First-principles data

| formula | symmetry | functional | calculated band gap E<sub>g</sub> [eV] |
|---|---|---|---|
| Ga<sub>2</sub>SrAs<sub>2</sub>O<sub>7</sub> | R32 | hybrid DFT (HSE06) | 5.40 |
| SbPOF<sub>8</sub> | P2<sub>1</sub>/c | HSE06+D3 | 7.65 |